Calculated properties

Formula, Symmetry, Case, Functional, Remark, Result
adsorbed CH3CH2CH2C on Co/Si-terminated CoSi(100), -, -, optB88-vdW//rev-vdW-DF2, the same calculation in rev-vdW-DF2 missed its lab check, "E_f (vs. CH4(g), H2(g)) 2.76 eV"
SiHCl* on Ru(0001), -, -, optB88-vdW//rev-vdW-DF2, "the same calculation in rev-vdW-DF2 missed its lab check; some starts fell apart, so it may be short-lived", "energy of formation from SiH4(g), HCl(g) and H2(g) -2.78 eV"
SiH3SiH2SiH2 adsorbate on the Si termination of hexagonal MoSi2(10-11), -, -, RPBE//rev-vdW-DF2, "the same calculation in rev-vdW-DF2 missed its lab check; a bond is so stretched that an adsorbate may be little more than its pieces; some starts fell apart, so it may be short-lived", "E_f (vs. SiH4(g), H2(g)) 0.05 eV"
SiFCH3 adsorbed on Si-terminated CoSi2(111), -, -, RPBE//rev-vdW-DF2, the same calculation in rev-vdW-DF2 missed its lab check, formation energy w.r.t. CH4(g) + SiH4(g) + HF(g) + H2(g) -1.09 eV
F on O's site in amorphous InGaZnO4 of low density (4.75 g/cm³), -, "at an O site originally bonded to Ga at 1.82 Å, In at 2.06 Å, In at 2.11 Å, Fermi level at the conduction band minimum, against ½F2 and ½O2", hybrid DFT (HSE06), a learned potential made the glass; not checked against measurements; one site in one model, "E_form, charge state +1 -0.57 eV"
interstitial F in amorphous In-Ga-Zn oxide (In:Ga:Zn = 5:1:3), -, "at a site where it rests at charge -1 as a fluoride ion, with F bonded to Ga at 1.99 Å, In at 2.21 Å, Fermi level at the conduction band minimum, against ½F2", HISS, a learned potential made the glass; not checked against measurements; one site in one model, "E_form, charge state -1 -3.55 eV"
BHCl adsorbed on Mo(321), -, -, optB88-vdW//rev-vdW-DF2, "the same calculation in rev-vdW-DF2 missed its lab check; some starts fell apart, so it may be short-lived", "energy of formation from BH3(g), HCl(g) and H2(g) -3.00 eV"
MoP (molybdenum phosphide), "P-6m2, no. 187", neutral Mo vacancy defect (Vac_{Mo}), RPBE on r2SCAN geometries, not checked against measurements, defect formation energy with the Mo chemical potential set to bulk Mo 2.08 eV
substitutional nitrogen impurity (N_O) in an amorphous oxide of In and Zn in the atomic ratio 1:1, -, "averaged over sites, E_F = CBM, ½N2 and ½O2 references", hybrid DFT (HSE06), "a learned potential made the glass; not checked against measurements, and a related check on crystals missed", "E_form, charge state +1 5.15 eV; E_form, charge state -1 4.23 eV"
cyclo[C(CH3)(SiCl2)CHCHCHCH] adsorbed on Sc/Si-terminated ScSi(010) (axes c < a < b), -, -, rev-vdW-DF2, "this method missed its lab check; some starts fell apart, so it may be short-lived", formation energy w.r.t. CH4(g) + SiH4(g) + HCl(g) + H2(g) 2.47 eV
"O vacancy near the interface of a HfO2 and SiO2 bilayer on Si(001), HfO2 outermost", -, "0.1 Å into the amorphous HfO2 from interface 2, the first interface of SiO2 with HfO2, at a site bonded to 2 Hf + 1 Si, Fermi level at the VBM of Si, against O2 molecules", DFT (r2SCAN), one site in one model; the defect moves or rebonds away from this site; includes a wider rearrangement of the stack; not converged with the cell's size; a lower structure may be missing; not checked against measurements, E_form(q = +2) 4.48 eV
O vacancy occupied by a single H atom in amorphous In-Ga-Zn-O (In:Ga:Zn = 1:3:2), -, "averaged over sites, E_F = CBM, ½O2 and ½H2 references", DD-PBE0, "a learned potential made the glass; not checked against measurements; some of its traps are shallow in r2SCAN, and may ionise in a larger cell", "E_form, charge state -1 4.09 eV"